## SiO2(101) surface (α-cristobalite) bearing 4.9 OH/nm² as single silanols, reaction O-H* + HfCp(NMe2)3 → O-Hf(NMe2)3* + CpH (first ligand exchange), 1.63 nm² surface cell
ωB97M-V//r2SCAN+rVV10 results
remark: r2SCAN+rVV10 missed its lab check on barriers; a higher saddle may lie on the way
forward reaction barrier from the adsorbed state: 1.08 eV
apparent barrier referenced to separated reactants: -0.02 eV

## Si(110) with a single hydrogen atom chemisorbed on each first-layer silicon atom, etch step (*Si)(*SiH)2SiH + HF(g) → (*Si)(*SiH)SiHF + *SiH2 (HF breaking the Si-Si chain bond), 1.25 nm² surface cell
rev-vdW-DF2//r2SCAN+rVV10 results
remark: r2SCAN+rVV10 missed its lab check on barriers
ΔE‡ relative to the adsorbed reactants: 1.79 eV
ΔE‡ measured from the separated reactants: 1.65 eV
E_a,rev: 1.79 eV